According to DFT (r2SCAN), interstitial H (charge 0; as H on metal; nearest metals Zn at 1.8 Å, Ga at 2.5 Å, Ga at 2.6 Å, Ga at 2.8 Å and Zn at 2.9 Å) in a-InGaZnO₄ (remark: not checked against measurements; a learned potential made the glass; the structure isn't a minimum in HSE06; this form is never the stable one in HSE06) has an rms EPR linewidth ΔB_rms (whole pattern, In, Ga and H hyperfine structure) of 19.5 mT, an rms width of the whole ESR spectrum from In, Ga and H hyperfine coupling with the dominant nucleus omitted of 3.5 mT and a participation ratio P of the spin distribution (~170-atom cell, whole cell = 1) of 0.030.